[r2SCAN] ν-dysprosium borate (P-1): mass density = 6.64 g/cm3, formation energy ΔE_cp relative to the most competing phases = 17 meV atom⁻¹; vs experiment: density 7.113 g/cm³ (χ-DyBO3 (triclinic), polymorph made under high pressure)